First-principles data

Compound  Symmetry  Functional  Formation enthalpy [eV per atom]  experiment
Sc3SiN  P4/mbm  r²SCAN  -1.25  -
Ag5Ba6  Immm  revTPSS  -0.10  -
FeSc35Sb18P18  P3m1  r²SCAN  -1.33  -
Pd5BiSe  P4/mmm  r²SCAN  -0.21  -
Co5Nb  F-43m  r²SCAN  0.01  -
GaFe2  Pnma  r²SCAN  -0.10  -
InSm2Te  R-3m  r2SCAN+rVV10  -1.10  -
TiGeSi  Cmcm  r²SCAN  -0.47  -
cementite-type Pd3P  -  r²SCAN  -0.51  -
BiLa3O6  P2_1/m  r²SCAN  -3.07  -
Cu2Ta3N  P4_132  r²SCAN  -0.48  -
CdCu2SiSe3S  Cm  r²SCAN  -0.51  -
V2AgO6  P-1  r2SCAN+U  -1.86  -
antiperovskite TlY3C  -  r2SCAN+rVV10  -0.66  -
Ir3Mo  P6_3/mmc  r²SCAN  -0.36  -
AlPtU  P-62m  r²SCAN  -0.88  -
Zr7Sr2O16  R-3  r2SCANh  -3.72  -
Ta32ZnCa7O88  C2  r²SCAN  -3.17  -
In9Ba19N9  C2/m  r²SCAN  -0.63  -
Ca12SO11F12  P1  r²SCAN  -3.15  -
Ag2MgGeSe4  I-4  HSE06  -0.58  -
Sn3Te2Se  P-3m1  r2SCAN+rVV10  -0.34  -
ScBiO2  P6_3/mmc  r²SCAN  -2.54  -
thallium antimony telluride (TlSbTe2)  R-3m  r²SCAN  -0.26  -
ZrSc2N  Immm  r2SCAN+rVV10  -1.03  -
InSbSe  R-3m  optB86b-vdW  -0.11  -
Zn4Ni3Li2  P-3m1  r²SCAN  -0.19  -
AlCd3CuTe5  C222_1  r2SCAN+rVV10  -0.46  -
LaB2C  R-3m  r²SCAN  -0.52  -
Al9Co2  P2_1/c  r²SCAN  -0.28  formation enthalpy = -330 kJ/mol
NbKN2  Pbca  r²SCAN  -1.01  -
Ba2InSbTe5  Pnma  r2SCANh  -1.17  -